DFT results

Formula & Symmetry & System & Theory & Remark & Average electron effective mass [mₑ] \\
\hline
sodium tetrathiotantalate & I-42m, No. 121 & - & GGA-PBEsol & - & 1.03 \\
Ag2AlGaS2Te2 & C2, No. 5 & - & r²SCAN & - & 0.17 \\
Li2BeGeSe4 & I-4 & - & HSE & - & 0.69 \\
HfSi6C7 & Imm2 & - & r²SCAN & - & 0.39 \\
orthorhombic silicon diphosphide & Pnma, No. 62 & 2D sheet, 1L & r2SCAN+D3(BJ) & - & 0.26 \\
CaOCl & C2/m, No. 12 & 2D sheet, thickness of 2 layers & rVV10 & doubtful & 0.86 \\
MnC2O6 & R-3, No. 148 & - & r2SCAN+rVV10 & doubtful & 1.64 \\
Mg4ZnSTe2Se2 & P1, No. 1 & - & GGA-PBEsol & - & 0.17 \\
Ca2PbI6 & P-31m, No. 162 & - & HISS+SOC & - & 0.83 \\
PbMnBr4 & P2/m & - & HLE16 & doubtful & 5.02 \\
Sr8Bi3SbO2 & Amm2, No. 38 & - & MS-PBEl & - & 0.22 \\
BeZnCd4Te6 & Cm, No. 8 & - & r²SCAN & - & 0.12 \\
La2LuScO6 & P-6m2, No. 187 & - & GGA-PBEsol & - & 1.01 \\
Pb4AtI7 & Cm, No. 8 & - & r²SCAN & - & 0.34 \\
Ga2Al2TeSe5 & P1, No. 1 & - & HSE & doubtful & 0.20 \\
In2Ga4Te3S3 & Cm & sheet, 1 layer & r2SCAN+D3(BJ) & - & 0.29 \\